Task: estimate the GGA-PBE result for Cd2Zn2Se3Te (Pmm2).
Answer: volume 28.0 Å³/atom

Task: estimate the MACE-MPA-0 (machine-learned potential) result for PbCO4 (I41md) (remark: without LO-TO splitting).
Answer: highest zone-center phonon frequency 2421 cm-1

Task: estimate the PET-OMat-S (machine-learned potential) result for MnCoNi2B2 (Fmm2).
Answer: formation energy -0.28 eV/atom

Q: What does GGA-PBEsol give for PbGe11 (lead germanide) (P3m1)?
A: The formation energy is 0.09 eV/atom.

Task: estimate the PET-OMat-S (machine-learned potential) result for MoIrSi (molybdenum iridium silicide) (F-43m).
Answer: lowest optical phonon at the zone centre (negative if imaginary) 235.9 cm⁻¹

Task: estimate the PET-MAD-S 1.6 (machine-learned potential) result for GeSSe (Pc).
Answer: formation energy -0.36 eV/atom

Task: estimate the GGA-PBEsol result for a sheet of CrCl3 (-1.5% biaxial strain in its plane).
Answer: net magnetic moment 0.75 μB/atom

Q: What does GGA-PBE give for antifluorite dimagnesium plumbide (at 4 GPa)?
A: The calculated band gap is 0.00 eV.

Q: What does GGA-PBE give for CuIn2Se3Br (P1) (-1% uniaxial strain along [100])?
A: The lattice constant a is 5.807 Å, the lattice constant b is 5.986 Å, the lattice constant c is 7.163 Å, the density is 4.933 g/cm³, the mean distance to the nearest neighbour is 2.499 Å and the shortest distance from Br to its first shell of neighbours is 2.745 Å.

Q: What does vdW-DF-cx give for K2ReF4Cl2 (P4/mmm) (at 1.5 GPa) (remark: doubtful)?
A: The density of states within about 0.2 eV of the Fermi level is 0.425 states/eV per atom.

Task: estimate the LDA result for Ti3Ta2Nb2N7 (titanium tantalum niobium nitride) (R3m).
Answer: density of states within about 0.4 eV of the Fermi level 0.431 states/eV per atom

Q: What does r²SCAN give for Ag5CuSn6 (P-3m1)?
A: The density of states within about 0.4 eV of the Fermi level is 0.343 states/eV per atom.

Q: What does r2SCAN+rVV10 give for Pb2HfTiO6 (Pmm2) (remark: doubtful)?
A: The hole mass (harmonic mean over directions) is 0.533 m_e.

Task: estimate the GGA-PBEsol result for BaAg2TiSe4 (barium silver titanium selenide) (I222) (+1% biaxial strain in the (001) plane).
Answer: energy relative to the unstrained cell 0.959 meV/atom and mean in-plane stress, positive in tension 0.644 GPa

Task: estimate the GGA-PBEsol result for the Fe-Co-Ni compound FeCo2Ni (P4/mmm) (+3.6% biaxial strain in the (001) plane).
Answer: net magnetic moment 1.58 μB/atom

Q: What does GGA-PBEsol give for Pt5InP (platinum indium phosphide) (P4/mmm)?
A: The volume is 15.6 Å³/atom.

Q: What does GGA-PBE give for MoTiCN (P3m1) (+1% uniaxial strain along [1-100], other dimensions held)?
A: The calculated band gap is 0.00 eV.

Task: estimate the HSE06@PBE result for a sheet of WMoSe4.
Answer: ionization energy 5.33 eV

Task: estimate the PBE+D3(BJ) result for Sn4SSe7 (Pm).
Answer: volume 26.5 Å³/atom

Q: What does LAK give for HfZrN2 (P-6m2)?
A: The formation energy is -1.80 eV/atom.

Q: What does LDA give for dicesium sulfide (Cs2S) (Fm-3m)?
A: The shear modulus (Hill average) is 5.47 GPa, the Young's modulus (Hill average) is 15.11 GPa, the elastic constant C11 is 34.45 GPa, the elastic constant C12 is 14.85 GPa and the elastic constant C44 is 3.62 GPa.

Task: estimate the AM05 result for TiVO4 (titanium vanadium oxide) (Imm2).
Answer: net magnetic moment 0.16 μB/atom

Task: estimate the GGA-PBEsol result for Ga5AlN6 (gallium aluminum nitride) (R3).
Answer: volume 11.2 Å³/atom

Q: What does LDA give for AlGaNP (P3m1) (+3% uniaxial strain along [0001])?
A: The volume is 15.0 Å³/atom.